Simulation summary

In the lab, bulk TiO2 (anatase, I41/amd) shows a band gap of 3.2 eV (bulk). Calculations on the (11-20) surface of TiO2 in P6222 (9.5 Å film) with PBE yield a calculated band gap of 2.92 eV.